Computed values

When Ta6Cr7 (R-3m) is calculated with r2SCAN, the total magnetic moment per atom is 0.00 μ_B/atom. When Hg$_3$As$_2$Br$_2$ (P$\bar{1}$) is calculated with r2SCAN+rVV10, the principal EFG component V$_{zz}$ at the As site is -12.4 ×10²¹ V/m², the As quadrupolar asymmetry parameter η$_Q$ is 0.68, the As quadrupolar coupling magnitude is 93.1 MHz, the maximum arsenic nuclear quadrupole resonance (NQR) frequency is 50.0 MHz, the principal EFG component V$_{zz}$ at the Br site is 29.4 ×10²¹ V/m² and the Br quadrupolar asymmetry parameter η$_Q$ is 0.09. We ran r2SCAN+rVV10 shifted to the HSE06 gap on BaAgP (P63/mmc) and found that its n$_∞$ is 3.20, its ε$_∞$ is 10.2, its index of refraction n for 589 nm light is 4.07, its long-wavelength Δn is 0.505, its optical birefringence at 589 nm is 0.897 and its threshold energy for direct absorption of 1 per micrometer is 1.22 eV. We ran r2SCAN on Hf2Ni3Al9 (C2/c) and found that its worst-axis resistivity scaling figure of merit ρ$_0$ × λ is 41.6 ×10⁻¹⁶ Ω m². When Fe$_2$B$_3$ (P6$_3$/mmc) is calculated with r2SCAN, the mean Bader basin volume V$_{Bader}$ of Fe is 9.1 Å^3 and the mean Bader basin volume V$_{Bader}$ of B is 6.8 Å^3. When HfNbSi$_2$P$_2$ (P4mm) is calculated with r2SCAN, the mean Bader basin volume V$_{Bader}$ of Hf is 12.6 Å^3, the mean Bader basin volume V$_{Bader}$ of Nb is 13.1 Å^3, the mean Bader basin volume V$_{Bader}$ of Si is 16.1 Å^3 and the mean Bader basin volume V$_{Bader}$ of P is 18.8 Å^3. We ran r2SCAN on TaCo$_2$B (P2$_1$/c) and found that its Fermi-level DOS projected onto Ta 5d orbitals (per eV per Ta atom) is 0.27, its Fermi-level DOS projected onto Co 3d orbitals (per eV per Co atom) is 0.45 and its Fermi-level DOS projected onto B 2p orbitals (per eV per B atom) is 0.10. We ran r2SCAN on NbCoRhZn (F$\bar{4}$3m) and found that its mean atoms-in-molecules (AIM) charge on Nb is 1.26 e, its mean atoms-in-molecules (AIM) charge on Co is -0.29 e, its mean atoms-in-molecules (AIM) charge on Rh is -1.12 e and its mean atoms-in-molecules (AIM) charge on Zn is 0.14 e. When Ba$_2$Pb$_2$Cu$_2$TaO$_8$Cl (P4/mmm) is calculated with r2SCAN, the ab-plane hole mass is 0.51 m0. When Y$_2$Zn$_5$Ga$_3$ (Ibam) is calculated with r2SCAN, the occupation n_4d per Y atom is 2.4, the occupied Y 4d band centre relative to E$_F$ is -2.23 eV, the occupation n_3d per Zn atom is 9.9, the occupied Zn 3d band centre relative to E$_F$ is -7.64 eV, the occupation n_4s per Ga atom is 1.4 and the occupied Ga 4s band centre relative to E$_F$ is -6.87 eV. When LaCm3O4Cl4 (Amm2) is calculated with r2SCAN, the closest curium–oxygen separation is 2.31 angstrom, the nearest-neighbour bond length d(La–O) is 2.37 angstrom, the nearest-neighbour bond length d(La–Cl) is 3.11 angstrom and the closest curium–chlorine separation is 3.12 angstrom. We ran r2SCAN on NdNiAl (P$\bar{6}$2m) and found that its C$_{abs}$/V of a small sphere in water (400–700 nm) is 14 μm²/μm³ and its C$_{abs}$/V of a small sphere in water (700–1350 nm) is 5.5 μm²/μm³.